{"compound": "V_O with added S near the a-SiO₂/a-InGaZnO₄ interface (model 2)", "system": "1.7 Å from interface 1 on the amorphous SiO₂ side", "method": "HISS", "remark": "one site in one model; not checked against measurements", "binding energy of S relative to a free S atom (positive if bound), charge state 0 before and after binding [eV]": 5.47, "binding energy of S relative to a free S atom (positive if bound), Fermi level at the CBM of amorphous InGaZnO₄ [eV]": 5.47}